Simulation summary

| Crystal | Symmetry | System | Theory | Calculated band gap [eV] |
|---|---|---|---|---|
| W6Ti (11-20) | R-3, rhombohedral | 5.9 Å thick layer | DFT-r2SCAN | 0.0 |